Computed values

r2SCAN with HSE06 band edges run on aluminium nitride (Fm3̄m, #225), Nᵢ finished: unpaired electrons (charge +2) = 1, unpaired electrons (charge +1) = 0.00, unpaired electrons (charge 0) = 1, unpaired electrons (charge -1) = 0.00
r2SCAN+rVV10 with HSE06 band edges run on tungsten(VI) oxytetrafluoride (I4, #79) (remark: only lower bounds) finished: p type limit above valence band = 2.78 eV, n type limit below conduction band = -0.44 eV
r2SCAN with HSE06 band edges run on double perovskite CaBa₂TeO₆, K_Ba (remark: further charges may be stable) finished: unpaired electrons (charge 0) = 1, unpaired electrons (charge -1) = 0.00
HSE06 hybrid DFT run on wurtzite GaN (P63mc), vacancy of Ga next to interstitial F (remark: v_Ga–F_i(-4) may not be converged; v_Ga–F_i can rearrange into a lower defect) finished: net spin moment (charge -4) = 0 μB
HSE06 hybrid DFT run on BeLiSb (P6₃mc, #186), (101̄0) face, outermost layer half a layer of Li, subsurface BeSb, from the bulk band edges finished: ionization energy = 3.1 eV
r2SCAN+rVV10 with HSE06 band edges run on AgVO₃·H₂O (Pnma, #62), Agᵢ, in the growth limit that most favours this defect (remark: further charges may be stable) finished: formation energy with Fermi level in mid gap = 0.34 eV
HSE06 hybrid DFT run on InₓAl₁₋ₓAs (x = 0.756) (F4̄3m, #216), substitutionally disordered alloy finished: computed band gap = 1.0 eV
r2SCAN meta-GGA run on Cu₉Mn₃La₂P₇ (P6̄, #174) finished: formation energy = -0.6 eV per atom
r2SCAN meta-GGA run on IrCuSr₃O₆ (C2/c, #15), (110) face, outermost layer SrO, subsurface O, from the bulk band edges finished: ionization energy = 3.4 eV
r2SCAN with HSE06 band edges run on orthorhombic perovskite lanthanum scandium oxide, Mg_Sc finished: unpaired electrons (charge +1) = 0.00, unpaired electrons (charge 0) = 1, unpaired electrons (charge -1) = 0.00
r2SCAN meta-GGA run on Fe₃Sc₂Si (P6₃/mmc, #194), (0001) face, outermost layer Sc, subsurface 3 Fe finished: work function = 2.6 eV
r2SCAN meta-GGA run on NiLiH₃ (Pm3̄m, #221), (111) face, outermost layer half a layer of Ni, subsurface LiH₃ finished: work function = 4.0 eV